DFT results

Within optB88-vdW, ordered Sc2Mo0.5W0.5N4 in F222, No. 22 is found to have a mean electron effective mass of 0.39 m_e. Within r2SCAN+SOC, Sc2SnSe2S2 in Cm (remark: doubtful) is found to have a mean electron effective mass of 0.43 m_e. Within GGA-PBEsol, LiRhSSe in R3m, No. 160 is found to have a mean electron effective mass of 0.31 m_e. ordered Cd0.2Zn0.8S0.6Te0.4 in R3m, No. 160 was studied in HISS, where its mean electron effective mass equals 0.19 m_e. K2Cd2SnTe4 in C2/m, No. 12 was studied in LDA, where its mean electron effective mass equals 0.26 m_e. Within r²SCAN, Al2B2AsP3 in Pm, No. 6 (remark: doubtful) is found to have a mean electron effective mass of 0.32 m_e. Within GGA-PBEsol, GaAl2P2Sb in Imm2, No. 44 is found to have a mean electron effective mass of 0.17 m_e. Within r²SCAN, LaSb2O4I in P4/mmm, No. 123 is found to have a mean electron effective mass of 0.21 m_e. Within r2SCAN+D3(BJ)-ATM, ordered ZnTe0.75Se0.25 in Amm2, No. 38 is found to have a mean electron effective mass of 0.16 m_e. Within r²SCAN, SrCdC2N4 in Cmcm is found to have a mean electron effective mass of 0.79 m_e. Within GGA-PBEsol, AgGaSTe in I2_12_12_1, No. 24 is found to have a mean electron effective mass of 0.08 m_e. Within LDA, CaInSiH in P3m1, No. 156 (remark: doubtful: the gap is so narrow that the bands may be inverted) is found to have a mean electron effective mass of 0.24 m_e. Within BEEF-vdW, GaNbO4 in F-43m, No. 216 is found to have a mean electron effective mass of 0.80 m_e. Mg2ZnBN3 in P6_3/mmc, No. 194 was studied in GGA-PBEsol, where its mean electron effective mass equals 0.22 m_e. Within HSE, Lu3Si2N3O4 in I-4m2, No. 119 is found to have a mean electron effective mass of 0.42 m_e. Within GGA-PBEsol, LiInGeF6 in P312, No. 149 is found to have a mean electron effective mass of 0.59 m_e.